First-principles data

ωB97M-V without VV10//ωB97X-D3(BJ) gives gaseous SbOF (name: fluorooxoantimony) a dipole moment of 4.24 D.
GGA-PBEsol predicts that a surface step running in the [011] direction on the (100) facet with aluminum termination of RuAl (ruthenium aluminide) [Pm-3m, #221] (unreconstructed, one layer high, from the vicinal (5 -1 1) surface with terraces 10.5 Å wide, second lowest-energy edge termination in PBEsol at midway chemical potentials, whose least coordinated atom is Al with 4 neighbours, with 1 more Al atom per period than the crystal and its terraces would have, for the Al atom with 11 neighbours within 3.09 Å) has an outward displacement from the bulk site (normal to the vicinal surface) of -0.11 Å and a mean change in its bond lengths from the bulk of -2.0 %.
r²SCAN predicts that a Na-on-Ga substitution in GaAs (gallium arsenide) (charge -2) has a displacement of Na from the lattice site of 0.00 Å.
PBEsol ΔSCF on r²SCAN+rVV10 geometries predicts that a C atom (bonded to 3 H and N; one of 8 alike) of intact adsorbed Sn(NMe2)4 on p(2×2) asymmetric-dimer reconstruction of clean Si(100) (coverage 0.85 per nm²) (remark: not checked against measurements; at best metastable, as a reacted form is lower) has a core-level C 1s binding-energy shift (relative to C bonded to 3 H and N in gaseous Sn(NMe2)4) of -0.80 eV.
PBE0-D4//rev-vdW-DF2 predicts that gaseous SnCl2 in the saturated vapor over solid SnCl2 (chain structure, space group Pnma, 4 formula units per primitive cell) (remark: the same calculation in rev-vdW-DF2 missed its lab check on differences between like compounds; melting and decomposition are ignored; the crystal's vibrations may need more k-points) has a mole fraction (at the temperature where the vapor pressure is 1 Torr) of 0.91.
PBEsol on r²SCAN+rVV10 geometries gives a slab of Pca2_1 ZrO2(111) in contact on both sides with the V face of short-circuited VN(111) electrodes (6 cation planes thick, rock-salt VN strained to fit the film, abrupt single-domain model, polarization counted from cubic fluorite) (remark: the same calculation in r2SCAN+rVV10 missed its lab check; the electrode is strained by up to 6.5%; an electrode reconstructed; includes any change in the interface's bonding) a change in the electron barrier on polarization switching (pointing away from the electrode minus toward it) of -0.26 eV.
r²SCAN+rVV10 gives O-deficient, In-doped monoclinic HfO2 (P21/c), 6.25% of cation sites holding In and 1.56% of O sites empty for charge neutrality (clamped to the polar phase's (001) plane at -2% biaxial strain, in its own lowest orientation, one quasi-random Hf30In2O63 cell) (remark: not checked against measurements) a mean static permittivity (at fixed strain) of 16.3, a static permittivity normal to the film (at fixed strain, with its long axis along the film's normal and its twofold axis in the film's plane) of 14.3, a mean optical permittivity of 4.57, a lowest principal static permittivity (at fixed strain) of 13.8, a middle principal static permittivity (at fixed strain) of 17.1 and a highest principal static permittivity (at fixed strain) of 17.9.
rev-vdW-DF2 predicts that Mo(PhEt)2 adsorbed on Mo(110) precovered with 1.1 PhEt per nm² (1.75 nm² cell, PhEt: ethylbenzene) has a net Bader charge on the adsorbate of -0.81 e, a work function change on adsorption of -0.45 eV and a highest harmonic wavenumber of the adsorbate of 3086 cm-1.
r²SCAN gives slip by [1-10] on (112) in NbAs [I41md] (between atomic planes 1.89 Å apart) (remark: not checked against measurements) a unstable stacking fault energy (relaxed only along the normal) of 2472 mJ/m², a fraction of the slip at the energy's maximum (relaxed only along the normal) of 0.5 and a greatest restoring stress (relaxed only along the normal) of 20.47 GPa.
scalar-relativistic PBE0 gives the strontium–xenon neutral-atom pair in isolation (lowest electronic state found, head-on collision, by centre-of-mass energy) (remark: not checked against measurements) a distance of closest approach (at 1 eV) of 2.831 Å, a distance of closest approach (at 3 eV) of 2.432 Å, a distance of closest approach (at 10 eV) of 2.032 Å, a distance of closest approach (at 30 eV) of 1.677 Å, a distance of closest approach (at 100 eV) of 1.291 Å and a distance of closest approach (at 300 eV) of 0.974 Å.
DD-PBE0 on HSE06 geometries predicts that interstitial Co in wurtzite GaN [P63mc] (charge +1, spin 1, about C3v symmetry) has a net spin on all the Co atoms of 1.80 electrons, a net spin on all the Ga atoms of 0.02 electrons and a net spin on all the N atoms of 0.17 electrons.
PBE0-D3(BJ)/SMD//B3LYP-D4 with no outer waters predicts that the aqueous conversion of [Y(OH)(H2O)7]²⁺ (dodecahedral, singlet) to [Y(OH)(H2O)5]²⁺ (octahedral, singlet) (balanced by liquid water) (remark: not checked against measurements) has a standard Gibbs energy change at 25 °C of -1.3 kJ/mol.
transition-state theory on r²SCAN+rVV10 predicts that MoO2Cl2 adsorbed on a full inhibitor layer of benzenethiol (bound by PhSH → C6H5S* + ½ H2; 2.8 per nm²), less one molecule per cell, on bare (100) face of TiN (1.78 nm² cell, gas at 10 Pa) (remark: not checked against measurements; its electronic state is in doubt; with estimated vibrations) has a log10 of the equilibrium fractional coverage by the intact molecule, ignoring reactions (400 °C) of 0.0.
r²SCAN+rVV10 gives the reaction H(g) + SiH2Cl* → SiH2* + HCl(g) (abstraction by a radical) at a surface C atom at a step's edge on otherwise H-covered 4H-SiC(0001) with bilayer steps (a neighbouring C bears H, 2.62 nm² cell) (remark: other bonds change too) a zero-point correction to the reaction energy (from the separated reactants to the separated products) of 0.16 eV.
CCSD(T)//ωB97X-D3(BJ) predicts that dissociative electron attachment to gas-phase MoF5 yielding F⁻ and MoF4 (remark: not checked against measurements; some of this molecule's thresholds have a large triples correction) has a thermochemical threshold energy at 0 K of 0.67 eV.
DD-RSH-CAM gives a Bi-on-In substitution in bixbyite indium oxide (on the 24d site with 6 O neighbours at a mean 2.19 Å) (remark: a further charge may be stable) a highest stable charge of 2 e and a lowest stable charge of 0.00 e.